Computed values

- atomic N on acac-precovered Ir(111) (3.1 acac/nm²), 1.61 nm² cell, acac: acetylacetonate: r²SCAN+rVV10//rev-vdW-DF2 (remark: the same calculation in rev-vdW-DF2 missed its lab check on clean surfaces; the layer rearranges into a lower form than its reference; the search may have missed a lower arrangement of the layer) formation energy referenced to gas-phase NH₃ and H₂ 0.80 eV
- hexagonal cobalt metal (Co) (space group P6₃/mmc, no. 194), cleavage fracture on a (0001) plane decorated with Cr_Co substitutional defects, chromium sheet concentration 4.78/nm², equivalent to 1 in every 4 primitive planar cells, neutral supercell, to be split at an interlayer distance of 1.98 Å, Cr in the still intact crystal: DFT-PBEsol Bader charge on Cr 0.66 e, shortest chromium-cobalt distance 2.434 Å, local magnetic moment on Cr 1.61 μ_B, length increase ΔL perpendicular to the sheet -0.01 Å
- gas-phase dissociative ionization e⁻ + SbCl2(NEt2) → SbCl(NEt2)⁺ + Cl + 2 e⁻: PBE0-D3(BJ)//ωB97X-D3(BJ) (remark: not checked against measurements) thermodynamic threshold energy at 0 K 10.10 eV
- aqueous reaction HOCl + H16O2Si10 (SMILES O[Si]1(O)[SiH]2[SiH2][SiH]3[SiH2][SiH]([SiH2]2)[SiH2][SiH]1[SiH2]3) → HCl + H16O3Si10 (SMILES O[Si]1(O)O[SiH]2[SiH2][SiH]3[SiH2][SiH]([SiH2]2)[SiH2][SiH]1[SiH2]3), in pure water, 1 M undissociated molecules, continuum solvation only: LC-ωPBE-D3(BJ)/SMD//B3LYP-D4 (remark: checked against only a few measurements) Gibbs free energy change for the reaction at 25 °C -423.5 kJ/mol
- wurtzite gallium mononitride, (Ca_Ga + In_Ga) complex, charge +1, spin 1, about Cs symmetry, nucleus: Ga with 4 N at 1.92 to 1.96 Å, 1.96 Å from the atom with the most spin, mean of 2 alike: DFT-HSE06 (remark: the isotropic part lacks core polarization) smallest-magnitude principal value of the ⁶⁹Ga hyperfine tensor -47.8 MHz, middle principal value of A(⁶⁹Ga) by magnitude -49.8 MHz, principal value of A(⁶⁹Ga) with the greatest magnitude -50.9 MHz
- germanium (Ge) (space group Fd3̄m, no. 227), ordered Ti-for-Ge substitution (1 per 16 Ge sites), electrically neutral F4̄3m cell of Ge₁₅Ti, shear loading along [112̄] on (111), fully relaxed apart from the imposed shear: HSE06 on r²SCAN geometries (remark: not checked against measurements; a rough estimate, from a coarse k-mesh; earlier instabilities weren't tested) ideal shear strength (estimated at the r2SCAN peak strain) 5.44 GPa
- amorphous In-Ga oxide (In:Ga = 2:1), In atom (bonded to 6 O; 3.34 Å from the defect) at an O vacancy (charge 0; the missing O was bonded to 3 In; nearest metals In at 1.6 Å, In at 1.9 Å, In at 2.3 Å, In at 3.3 Å and In at 3.5 Å): DFT-r2SCAN (remark: not checked against measurements; a learned potential made the glass; with the core hole its sign may differ) initial-state In 1s core-level shift (CLS) from the mean In binding energy in the defect-free film -0.03 eV, initial-state ΔBE(In 1s) vs. the same atom without the defect -0.01 eV
- amorphous InZnO_x (In/Zn = 2/1), O atom (neighbours In at 2.09 Å (which has 6 O), In at 2.19 Å (6 O), In at 2.25 Å (5 O); 2.56 Å from the defect) at interstitial H (charge -1; as H on metal; nearest metals In at 1.8 Å, In at 1.9 Å, Zn at 2.6 Å, In at 3.2 Å and Zn at 3.5 Å): DFT-r2SCAN (remark: such values missed their lab check; a learned potential made the glass; usually not the lowest form at this charge) C_Q(¹⁷O) 3.80 MHz, quadrupole asymmetry parameter η 0.36
- amorphous SiO2 with 4.1 OH per nm², band of the bend of OH bonded to Si (mixed with the Si-O stretch of OH bonded to Si; the highest in wavenumber of 3 such; one mode per cell) at the reacting site after the step O-H* + O-MoCl4* → (O)2MoCl3* + HCl (earlier: MoCl5 binds at O-H and loses Cl as HCl), 1.5 nm² cell: rev-vdW-DF2 (remark: such values missed their lab check in r2SCAN+rVV10; one small patch, and a learned potential made the glass; another conformer than in r2SCAN+rVV10; the product may have lower forms) harmonic vibrational wavenumber ν̃ 881 cm⁻¹
- cubic carborundum (SiC) (space group F4̄3m, no. 216), W substituting for Si at the C core of the Lomer edge dislocation, Burgers vector 1/2⟨110⟩, line along ⟨110⟩, glide plane (001), core structure: 5/7 ring, one defect per 12.3 Å of line: HSE06 on r²SCAN geometries (remark: the same calculation in r2SCAN missed its lab check in Si; may be much too strong, as the cell's other dislocations add to the shear; the crystal between the cell's cores is strongly sheared) segregation energy to the dislocation with E_F at VBM + 0.34 eV, sign chosen so that positive means attraction 0.83 eV, segregation energy to the dislocation with E_F at VBM + 2.18 eV, sign chosen so that positive means attraction 1.70 eV
- Mo(110)/wz-Al₀.₇₅Y₀.₂₅N(0001)/Mo(110) heterostructure under short-circuit conditions, 8 cation planes thick, ordered alloy with zigzag chains of the minority cation, bcc Mo strained to the film, single domain: RPBE on r²SCAN+rVV10 geometries (remark: the same calculation in HSE06 missed its lab check; the electrode is strained by up to 5.1%; an interface reacted) n-type Schottky barrier with polarisation pointing away from the interface 0.64 eV, Φ_n (P pointing toward the interface) 1.33 eV, hole injection barrier at the electrode from which the polarization points away 2.22 eV, hole Schottky barrier height with polarization pointing toward the interface 1.53 eV
- cubic gold dialuminide (AuAl₂) (space group Fm3̄m, no. 225), tantalum diffusion by exchange with a vacancy, substituting for Al, as a complex with a vacant Al site: PBEsol on r²SCAN geometries (remark: not checked against measurements; activation energies built on it missed their lab check) E_m (3D) 1.46 eV, highest transition-state energy among the impurity hops, referenced to the ground-state impurity–vacancy complex 1.46 eV
- CuAl (space group C2/m), N at a vacancy of Cu near Cu on Al's site, replacing one 2d Al atom, cell with β = 125°: r²SCAN + defect scattering theory (remark: not checked against measurements; probably only metastable against splitting into two defects) average residual resistivity per at.% over crystal directions, dilute limit 25.8 μΩ cm per at.%, a-axis residual resistivity per atomic percent in the dilute limit 34.1 μΩ cm per at.%, residual resistivity increase per at.% of defects along [010], dilute limit 19.8 μΩ cm per at.%, residual resistivity increase per at.% of defects along [001], dilute limit 22.1 μΩ cm per at.%
- pristine Al(111), ordered monolayer of the phosphonic acid C6H2F5O3P (R-PO(OH)2 → RPO3H* + ½ H2, R = pentafluorophenyl), grafting density 4.15 molecules/nm², 2 per simulation cell: rev-vdW-DF2 (remark: not checked against measurements) bare-substrate work function 4.23 eV
- (0001) surface of β-Si₃N₄ bearing 6.0 NH₂ and 6.0 NH per square nanometer, band of the antisymmetric N-H stretch of hydrogen-bonded NH2 bonded to Si (one mode per cell) at the reacting site after the step N-H* + Si(nPr)(OMe)3 → N-Si(nPr)(OMe)2* + MeOH, slab model with a cell area of 1.5 nm²: rev-vdW-DF2 (remark: the product may have lower forms) average length of the stretching bonds 1.021 Å
- cubic boron nitride (BN) (space group F4̄3m, no. 216), point defect Clᵢ, q = +1, defect density 1×10²⁰ cm⁻³, without phonon-carrier scattering: PBEsol (partly with r²SCAN force constants) + T-matrix and Boltzmann transport (remark: the same calculation in r2SCAN missed its lab check on dopants that give free carriers; the defect's scattering is probably a little low; from a small supercell, whose images affect the defect strongly; rough, as an atom is too loosely held to be harmonic; rough, as its distortion may be an artifact of one k-point) mean phonon-defect scattering rate τ⁻¹ at 3 THz from the force-constant perturbation V_K alone 430 ns⁻¹, mean phonon-defect scattering rate τ⁻¹ at 4 THz from the force-constant perturbation V_K alone 94 ns⁻¹, mean phonon-defect scattering rate τ⁻¹ at 6 THz from the force-constant perturbation V_K alone 44 ns⁻¹, mean phonon-defect scattering rate τ⁻¹ at 8 THz from the force-constant perturbation V_K alone 34 ns⁻¹, mean phonon-defect scattering rate τ⁻¹ at 12 THz from the force-constant perturbation V_K alone 97 ns⁻¹, mean phonon-defect scattering rate τ⁻¹ at 16 THz from the force-constant perturbation V_K alone 140 ns⁻¹